{"formula": "rhombohedral RbBiO2", "sg": "No. 166", "xc": "r²SCAN", "energy of formation [eV per atom]": -1.32}
{"formula": "monoclinic Al6Sb5As", "sg": "No. 6", "case": "uniaxial strain ε = +3% along [100]", "xc": "GGA-PBEsol", "hole mass (harmonic mean over directions) [m_e]": 0.164, "energy relative to the unstrained cell [meV/atom]": 6.249, "uniaxial stress, positive in tension [GPa]": 2.391}
{"formula": "tetragonal FePtNi6", "sg": "No. 123", "case": "+1.5% (001) biaxial strain", "xc": "EAM (force field)", "volume [Å³ per atom]": 11.3}
{"formula": "Pb2SnS2Se", "sg": "Imm2", "xc": "GGA-PBEsol", "longest distance from S to its first shell of neighbours [Å]": 2.967}
{"formula": "cubic Li6CoCl8", "sg": "No. 225", "case": "-3.6% (001) biaxial strain", "xc": "PET-OMat-S (machine-learned potential)", "energy relative to the unstrained cell [meV/atom]": 8.643, "mean in-plane stress, positive in tension [GPa]": -2.359}
{"formula": "tetragonal Zn2SSe", "sg": "No. 115", "case": "+1.6% (110) biaxial strain", "xc": "HSE", "calculated smallest direct gap [eV]": 2.511}
{"formula": "AgCrTe2", "sg": "R3m", "case": "+1% biaxial strain in the (0001) plane", "xc": "SevenNet-l3i5 (machine-learned potential)", "remark": "without LO-TO splitting", "top optical phonon [cm⁻¹]": 193}
{"formula": "trigonal WHfS2Te2", "sg": "No. 156", "xc": "rVV10", "density of states within about 0.2 eV of the Fermi level [states/eV per atom]": 0.439}
{"formula": "MoAs", "sg": "I41md", "case": "-1% biaxial strain in the (001) plane", "xc": "PET-OMAD-S (machine-learned potential)", "volume [Å³ per atom]": 15.7}
{"formula": "monoclinic TiIr3O8", "sg": "No. 10", "case": "+3% strain along the [001] axis, no transverse cell relaxation", "xc": "vdW-DF2", "density of states within about 0.4 eV of the Fermi level [states/eV per atom]": 0.472, "energy relative to the unstrained cell [meV/atom]": 8.286, "uniaxial stress, positive in tension [GPa]": 7.586}
{"formula": "Ti2SiGe", "sg": "Pmmm", "case": "at 10 GPa", "xc": "GGA-PBE", "calculated band gap [eV]": 0.00}
{"formula": "ilmenite magnesium metatitanate", "xc": "GGA-PBE", "calculated band gap [eV]": 3.54, "measured": "band gap 3.7 eV (geikielite)"}